DFT results

According to r2SCAN+U, MnTiSb2O8 (space group Cmmm, No. 65) has a conduction-band density-of-states effective mass of 0.59 m_e, an effective density of states in the conduction band at 300 K of 1.1e+19 per cm³, a separation between the lowest conduction band and the next one of the same spin of 0.75 eV, an effective mass of a hole (m*_h) of 9.2 m_e, a hole DOS effective mass of 8.6 m_e and an effective density of states for holes at T = 300 K of 6.3e+20 per cm³.